RbTmO2 in #166, Tm on the Rb site (TmRb), in the growth that favours it most
functional: r²SCAN with HSE06 band edges
remark: further charges may be stable
formation energy with Fermi level at valence band top (charge +2): -3.64 eV
formation energy with Fermi level at valence band top (charge +1): 0.60 eV
formation energy with Fermi level at valence band top (charge 0): 5.71 eV

ErCuS2 in #62, Zr dopant on an Er site (ZrEr), in the growth that favours it most
functional: r²SCAN with HSE06 band edges
remark: further charges may be stable
formation energy with Fermi level at valence band top (charge +1): -0.86 eV
formation energy with Fermi level at valence band top (charge 0): 0.95 eV
formation energy with Fermi level at valence band top (charge -1): 3.62 eV
formation energy with Fermi level at valence band top (charge -2): 6.43 eV
formation energy with Fermi level at valence band top (charge -3): 9.57 eV

cuprite Cu2O, Li interstitial (Li_i), in the growth that favours it most
functional: r²SCAN with HSE06 band edges
formation energy with Fermi level at valence band top (charge 0): 2.64 eV

YCuOSe in #129, Zr dopant on an Y site (ZrY), in the growth that favours it most
functional: r²SCAN with HSE06 band edges
formation energy with Fermi level at valence band top (charge +1): -0.42 eV
formation energy with Fermi level at valence band top (charge 0): 1.37 eV
formation energy with Fermi level at valence band top (charge -1): 3.33 eV

AlVO4 in P-1, interstitial H, in the growth that favours it most
functional: r²SCAN with HSE06 band edges
formation energy with Fermi level at valence band top (charge +1): -2.18 eV
formation energy with Fermi level at valence band top (charge 0): 1.08 eV
formation energy with Fermi level at valence band top (charge -1): 6.45 eV

orthorhombic perovskite CaZrS3, Zr on the Ca site (ZrCa), in the growth that favours it most
functional: r²SCAN with HSE06 band edges
remark: further charges may be stable
formation energy with Fermi level at valence band top (charge +2): -2.94 eV
formation energy with Fermi level at valence band top (charge +1): -1.01 eV

Cu2HfTe3 in #12, Nb dopant on a Hf site (NbHf), in the growth that favours it most
functional: r²SCAN with HSE06 band edges
formation energy with Fermi level at valence band top (charge +1): 0.70 eV
formation energy with Fermi level at valence band top (charge 0): 0.86 eV
formation energy with Fermi level at valence band top (charge -1): 1.61 eV
formation energy with Fermi level at valence band top (charge -2): 2.69 eV

Ca3AlP3 in #62, P monovacancy (VP), site 4c at 0.24 0.25 0.63, in the growth that favours it most
functional: r²SCAN with HSE06 band edges
remark: further charges may be stable
formation energy with Fermi level at valence band top (charge +3): -0.90 eV
formation energy with Fermi level at valence band top (charge +2): -0.63 eV
formation energy with Fermi level at valence band top (charge +1): -0.09 eV
formation energy with Fermi level at valence band top (charge 0): 1.45 eV